Calculated properties

rVV10 run on SbP in P-1, No. 2, sheet, 2-layer finished: cleaving energy = 0.48 J/m2
HSE06+D3 run on PtSe2Br2 in C2/m, No. 12, sheet, 2-layer finished: cleaving energy = 0.22 J/m2
PET-OMAD-S+D3(BJ) (machine-learned potential) run on SbInSeTe2 in R3m, No. 160, sheet, 2-layer finished: cleaving energy = 0.77 J/m2
rVV10 run on HfSSe in Cm, No. 8, sheet, 1 ML finished: cleaving energy = 0.37 J/m2